crystal & space group & case & method & result \\
\hline
marcasite FeS2 & Pnnm & +1.6% uniaxial strain along [001] & DFT-PBEsol & calculated band gap 0.84 eV \\
Ni6MnO8 & R-3m & - & DFT-PBE & largest spin moment on one atom 1.320 μB \\
PbZnF$_{4}$ & Cmc2$_{1}$, orthorhombic & - & AM05 & volume 14.3 Å³ per atom \\
MgAg2NiF7 & Imma & - & PBE+U & volume 13.1 Å³ per atom \\
Ta$_{2}$Mo$_{2}$O$_{11}$ & R$\bar{3}$m, rhombohedral & +1.5% uniaxial strain parallel to [11$\bar{2}$0] & PET-OMat-S+D3(BJ) (machine-learned potential) & volume 15.8 Å³ per atom \\
orthorhombic OsB$_{2}$ & - & pressure: 4 GPa & DFT (LDA) & density of states within about 0.2 eV of the Fermi level 0.206 states/eV per atom \\
BaNi$_{4}$In$_{12}$ & Im$\bar{3}$, cubic & - & DFT-PBE & volume 26.7 Å³ per atom \\
Sn$_{6}$C$_{5}$Ge & P3m1, trigonal & - & rev-vdW-DF2 & volume 18.0 Å³ per atom \\